{"formula": "non-crystalline WO₃", "case": "one He atom", "xc": "transition-state theory on PBE0-D3(BJ) on r²SCAN+rVV10 geometries", "remark": "not checked against measurements; a learned potential made the glass; its cells are open ones, with large voids; may be far too high, as there is hardly a barrier; uncertain by an order of magnitude or more; a real film may be far more permeable; in some cells the top is approximate, as no saddle converged, or the barrier is only a lower bound for its path, or a lower path may be missing", "log₁₀[P/(mol m⁻¹ s⁻¹ Pa⁻¹)] for the dilute gas at 25 °C, 3-cell median": -11.7, "log₁₀[P/(mol m⁻¹ s⁻¹ Pa⁻¹)] for the dilute gas at 200 °C, 3-cell median": -11.8, "log₁₀[P/(mol m⁻¹ s⁻¹ Pa⁻¹)] for the dilute gas at 400 °C, 3-cell median": -11.7}